According to PBEsol on r²SCAN+rVV10 geometries, Y-doped 180° (010) domain wall (Y on the Hf site) in the polar orthorhombic Pca2_1 phase of Hf₀.₅Zr₀.₅O₂ (with the tetragonal pattern reversed and the polar layers in register, which is locally Pbca, cations ordered in planes that alternate along c, at +1% biaxial strain across the polar axis, charge -1, defect at (0, 0, 0) of the non-polar parent's cell, one defect per 53 Å² of wall) (remark: not checked against measurements; uncorrected for its images' field, which can attract the wall) has a defect binding energy at the domain wall, where positive values favor binding of 0.046 eV and an absolute difference in defect energy between the two domains of 0.000 eV.

According to HSE06 on r²SCAN+rVV10 geometries, a nitrogen vacancy point defect sitting on the 180° wall between polar domains, wall plane (10-10), in GaN with the wurtzite (B4) structure (IDB* zigzag inversion boundary, net charge +1 on the defect, defect density on the wall 1 per 99 Å²) (remark: not checked against measurements; uncorrected for its images' field, which can attract the wall) has a defect binding energy at the domain wall, where positive values favor binding of 0.245 eV and an absolute difference in defect energy between the two domains of 0.000 eV.

At the r²SCAN+rVV10 level, vanadium substituted for niobium at the 180° domain wall on the (11-20) plane of LiNbO₃ (space group R3c) (Y wall, defect charge 0, fractional position (0.5, 0.5, 0.5) in the non-polar parent's rhombohedral cell, areal density one defect per 82 Å²) (remark: not checked against measurements) shows a defect binding energy at the domain wall, where positive values favor binding of 0.003 eV and an absolute difference in defect energy between the two domains of 0.000 eV.

According to HSE06 on r²SCAN+rVV10 geometries, B in place of Al paired with O in place of N at the 180° domain wall on (10-10) in wurtzite AlN (the zigzag inversion boundary IDB*, charge +1, defect at (0.333, 0.667, 0) and (0.333, 0.667, -0.5) of the non-polar parent's cell, one defect per 93 Å² of wall) (remark: not checked against measurements; uncorrected for its images' field, which can attract the wall) has a defect binding energy at the domain wall, where positive values favor binding of -0.001 eV and an absolute difference in defect energy between the two domains of 0.586 eV.

According to r²SCAN on r²SCAN+rVV10 geometries, Al-doped 180° (010) domain wall (Al on the Hf site) in the polar orthorhombic Pca2_1 phase of Hf₀.₅Zr₀.₅O₂ (for a defect in the -1 charge state at (0, 0, 0) of the nonpolar parent cell, one per 53 Å² of Pbca-like wall, tetragonal distortion inverted, polar layers in registry, cation layers alternating along c) (remark: not checked against measurements; uncorrected for its images' field, which can attract the wall) has a defect binding energy at the domain wall, where positive values favor binding of 0.003 eV and an absolute difference in defect energy between the two domains of 0.014 eV.

According to LDA on r²SCAN+rVV10 geometries, a vacancy of Pb paired with a vacancy of O at the 180° domain wall on (100) in tetragonal PbTiO3 (with a and b clamped to SrTiO3, charge 0, defect at (0, 0, 0) and (-0.5, -0.5, 0) of the non-polar parent's cell, one defect per 65 Å² of wall) (remark: not checked against measurements; the defect partly reverses its neighbours) has a defect binding energy at the domain wall, where positive values favor binding of 0.447 eV and an absolute difference in defect energy between the two domains of 0.002 eV.

At the HSE06 on r²SCAN+rVV10 geometries level, paired Y_Hf and V_O at the 180° DW on (100) in o-HfO₂ (Pca2_1) (wall: tetragonal pattern retained and polar layers in register, charge: +1, defect positions: (0, 0, 0) and (0.25, -0.25, 0.25) in nonpolar parent cell, site: O (CN 3), wall area per complex: 51 Å²) (remark: not checked against measurements; the defect changes its form as the wall passes; a layer can be half reversed, so the wall's places are only nominal; the wall slides freely from some places; the fixed cell favours places midway through a step; the wall is held partway through a step, so it depends on the defects' spacing; uncorrected for its images' field, which can attract the wall) shows a defect binding energy at the domain wall, where positive values favor binding of 0.414 eV.

At the HSE06 on r²SCAN+rVV10 geometries level, Al-doped 180° (010) domain wall (Al on the Hf site) in the polar orthorhombic Pca2_1 phase of HfO₂ (DW type: locally Pbca with tetragonal pattern inverted and no polar-layer offset, charge: -1, defect position in nonpolar parent cell: (0, 0, 0), DW area per defect: 53 Å²) (remark: not checked against measurements; uncorrected for its images' field, which can attract the wall) shows a defect binding energy at the domain wall, where positive values favor binding of 0.011 eV and an absolute difference in defect energy between the two domains of 0.000 eV.